Task: estimate the G0W0 with spin-orbit coupling result for Sr3Ga2N4 in C2/c.
Answer: computed Eg 2.95 eV

Q: What does DD-r2SCANH with spin-orbit coupling give for Sr3Sc2O5Cl2 in I4/mmm?
A: The computed Eg is 7.19 eV.

Q: What does HSE06 give for CaB3C4N in Pmm2?
A: The computed Eg is 1.63 eV.

Task: estimate the vdW-DF3-opt2 result for Bi2HgI2 in R-3m.
Answer: computed Eg 0.00 eV

Q: What does HSE06 give for Ba(BF4)2 in C2/m?
A: The computed Eg is 10.76 eV.

Q: What does DD-r2SCANH with spin-orbit coupling give for Na2TaNbO6 in R3?
A: The computed Eg is 4.96 eV.

Task: estimate the HSE06 result for NaMgF3 in Pm-3m.
Answer: computed Eg 8.35 eV

Q: What does HSE06 give for Rb2Po2O5 in Imm2?
A: The computed Eg is 0.96 eV.

Q: What does r²SCAN give for BiCr3S6 in C2/m?
A: The computed Eg is 0.80 eV.

Task: estimate the an optimally tuned hybrid with spin-orbit coupling result for LiGaSi2O6 clinopyroxene in C2/c.
Answer: computed Eg 8.27 eV

Q: What does r²SCAN give for ThTe in I41md?
A: The computed Eg is 0.00 eV.

Task: estimate the HSE06 result for RbMg2Ta3O10 in P4/mmm.
Answer: computed Eg 2.98 eV